Computed values

Crystal	Case	Functional	Remark	Monolayer thickness (from the uncoated surface's top atom to the molecules', not counting H) [Å]
bare (100)-oriented MgO surface	ordered monolayer of the thiol C12H26S (R-SH → RS* + H*, R = dodecyl, H* on a surface anion), surface density 3.79 molecules per nm², 1 in each cell	rev-vdW-DF2	this kind of calculation missed its lab check; protons moved, so the layer isn't quite the equation's product	13.0